DFT results

formula  space group  case  method  remark  result
Al1 Ni1 O6 Y2(010)  P2₁/c  outermost layer O, subsurface O and Y  r²SCAN+U  -  displacement of surface oxygen atoms away from the middle of the slab -0.18 Å
C2 Hf1 Nb1(0001)  R3̄m  outermost layer half a layer of Hf, subsurface C  r2SCAN  -  γ_surf 3.99 J/m2
L12 TiAl₃  -  dilute solid solution of platinum  r2SCAN  it replaces Al; with a chemical potential of -0.22 eV for the replaced atom  enthalpy of dissolution of the solute from its elemental form -2.76 eV
huntite CaMg₃(CO₃)₄  -  V_Ca center  r²SCAN with HSE06 band edges  further charges may be stable  unpaired electron count at charge -1 1; unpaired electron count at charge -2 0.00